{"formula": "trigonal NaAgHfF6", "sg": "P-31c", "xc": "r2SCAN", "effective mass of conduction electrons within the a–b plane [m_0]": 0.67, "me* along c [m_0]": 0.65}
{"formula": "La(OH)2F", "sg": "P21/m", "xc": "r2SCAN", "effective mass of electrons along the crystallographic b axis [m_0]": 0.67, "effective electron mass at 5° to the ab-plane normal [m_0]": 0.73, "me* at 5° from a [m_0]": 0.86}
{"formula": "BaB2O4", "sg": "Imma", "xc": "r2SCAN", "effective mass of electrons along the crystallographic b axis [m_0]": 0.96, "me* along a [m_0]": 1.3, "me* along c [m_0]": 2.5}
{"formula": "monoclinic Rb3OF", "sg": "C2/c", "xc": "r²SCAN+rVV10", "electron effective mass in a direction tilted 4 degrees from the c axis [m_0]": 0.48, "effective mass of electrons along the crystallographic b axis [m_0]": 0.54, "electron effective mass at 4° from the normal to the bc plane [m_0]": 0.56}
{"formula": "hexagonal Ba3LuRuIrO9", "sg": "P6_3mc", "xc": "r2SCAN", "effective mass of conduction electrons within the a–b plane [m_0]": 6.2, "me* along c [m_0]": 4.1}
{"formula": "BaP4O11", "sg": "P21/c", "xc": "r2SCAN", "me* along c [m_0]": 0.58, "effective mass of electrons along the crystallographic b axis [m_0]": 0.59, "effective electron mass along a* [m_0]": 0.63}
{"formula": "monoclinic Ba2As3O6Br", "sg": "P2_1/m", "xc": "r2SCAN", "effective mass of electrons along the crystallographic b axis [m_0]": 1.1, "effective electron mass at 18° to the [10−1] direction [m_0]": 2.4, "effective electron mass m*e (∥ [101]) [m_0]": 2.7}
{"formula": "triclinic ZnIn2Te3Se", "sg": "P1", "xc": "r²SCAN+rVV10", "effective electron mass at 7° to the [1−10] direction [m_0]": 0.14, "effective electron mass at 10° to the [111] direction [m_0]": 0.15, "effective electron mass at 4° to the [11−1] direction [m_0]": 0.22}
{"formula": "monoclinic FrMn4O8", "sg": "C2/m", "xc": "r²SCAN+U", "me* along a [m_0]": 1.4, "effective mass of electrons along the crystallographic b axis [m_0]": 2.8}
{"formula": "CaMgO2", "sg": "Pnma", "xc": "r2SCAN", "effective mass of electrons along the crystallographic b axis [m_0]": 0.38, "me* along a [m_0]": 0.48, "me* along c [m_0]": 0.54}
{"formula": "Ag3MnO4", "sg": "C2/c", "xc": "r²SCAN+U", "effective electron mass at 7° to the ab-plane normal [m_0]": 1.4, "effective mass of electrons along the crystallographic b axis [m_0]": 1.9, "me* at 7° from a [m_0]": 2.5}
{"formula": "triclinic RbTcHCl6", "sg": "P1", "xc": "r²SCAN+rVV10", "effective electron mass m*e (∥ [10−1]) [m_0]": 7.4, "effective electron mass at 11° to the [111] direction [m_0]": 40}
{"formula": "V2O3F3", "sg": "P1", "xc": "r²SCAN+U", "me* along a [m_0]": 1.0}
{"formula": "trigonal Ba2TeI2", "sg": "P-3m1", "xc": "r²SCAN+rVV10", "effective mass of conduction electrons within the a–b plane [m_0]": 0.49, "me* along c [m_0]": 0.63}
{"formula": "monoclinic Cu3OF5", "sg": "Pc", "xc": "r2SCAN", "effective mass of electrons along the crystallographic b axis [m_0]": 1.7, "me* along a [m_0]": 2.3}
{"formula": "orthorhombic Rb2VS3", "sg": "Cmcm", "xc": "r²SCAN+rVV10", "me* along c [m_0]": 1.4, "effective mass of electrons along the crystallographic b axis [m_0]": 5.7, "me* along a [m_0]": 6.5}
{"formula": "black orthorhombic caesium lead triiodide", "xc": "r²SCAN+rVV10", "me* along c [m_0]": 0.29, "me* along a [m_0]": 0.32, "effective mass of electrons along the crystallographic b axis [m_0]": 0.55}
{"formula": "KMn2O(HPO4)(PO4)", "sg": "P21/m", "xc": "r²SCAN+U", "me* at 2° from a [m_0]": 1.4, "effective mass of electrons along the crystallographic b axis [m_0]": 1.5, "effective electron mass at 2° to the ab-plane normal [m_0]": 5.7}
{"formula": "rhombohedral Na2TlBiCl6", "sg": "R3", "xc": "r²SCAN+rVV10", "effective mass of conduction electrons within the a–b plane [m_0]": 2.8, "me* along c [m_0]": 3.9}
{"formula": "orthorhombic Ag2CuF4", "sg": "Cmmm", "xc": "r2SCAN", "me* along c [m_0]": 2.5, "me* along a [m_0]": 7.5}
{"formula": "NaAlPo2", "sg": "I4/mcm", "xc": "r²SCAN+rVV10", "effective mass of conduction electrons within the a–b plane [m_0]": 0.29, "me* along c [m_0]": 0.25}
{"formula": "C11H12O2S2", "sg": "P21", "xc": "r²SCAN+rVV10", "electron effective mass at 2° from the normal to the bc plane [m_0]": 2.2, "effective mass of electrons along the crystallographic b axis [m_0]": 3.1, "electron effective mass in a direction tilted 2 degrees from the c axis [m_0]": 15}
{"formula": "orthorhombic KPH4", "sg": "Cmcm", "xc": "r2SCAN", "me* along a [m_0]": 0.67, "me* along c [m_0]": 0.70, "effective mass of electrons along the crystallographic b axis [m_0]": 0.91}
{"formula": "orthorhombic AgTaO(SeO3)2", "sg": "Cmcm", "xc": "r²SCAN+rVV10", "me* along c [m_0]": 0.61, "me* along a [m_0]": 3.5, "effective mass of electrons along the crystallographic b axis [m_0]": 3.7}
{"formula": "triclinic V4O3F9", "sg": "P1", "xc": "r²SCAN+U", "effective electron mass at 3° to the [1−10] direction [m_0]": 4.7, "effective electron mass m*e (∥ [110]) [m_0]": 21}
{"formula": "triclinic C10H16Cl2N4O8", "sg": "P-1", "xc": "r²SCAN+rVV10", "me* at 9° from b [m_0]": 17, "effective electron mass at 12° to the ab-plane normal [m_0]": 20, "electron effective mass at 2° from the normal to the bc plane [m_0]": 34}
{"formula": "monoclinic C2H6KNO4S2", "sg": "P2_1/c", "xc": "r²SCAN+rVV10", "effective electron mass at 6° to the ab-plane normal [m_0]": 0.58, "me* at 6° from a [m_0]": 0.64, "effective mass of electrons along the crystallographic b axis [m_0]": 0.83}
{"formula": "rhombohedral Sr2Fe3Sb(PO4)6", "sg": "R3", "xc": "r²SCAN+U", "effective mass of conduction electrons within the a–b plane [m_0]": 31, "me* along c [m_0]": 25}
{"formula": "Sr3SiP4", "sg": "Pnma", "xc": "r2SCAN", "effective mass of electrons along the crystallographic b axis [m_0]": 0.81, "me* along a [m_0]": 1.7, "me* along c [m_0]": 2.2}
{"formula": "GdYCr2O8", "sg": "I-4m2", "xc": "r²SCAN+U", "effective mass of conduction electrons within the a–b plane [m_0]": 22, "me* along c [m_0]": 2.1}
{"formula": "C13H20BNO2", "sg": "P-1", "xc": "r²SCAN+rVV10", "electron effective mass in a direction tilted 3 degrees from the c axis [m_0]": 1.5, "electron effective mass at 5° from the normal to the ac plane [m_0]": 19, "me* at 10° from a [m_0]": 35}
{"formula": "monoclinic TlCr4VS8", "sg": "Cm", "xc": "r2SCAN", "effective mass of electrons along the crystallographic b axis [m_0]": 12, "effective electron mass at 23° to the [101] direction [m_0]": 15}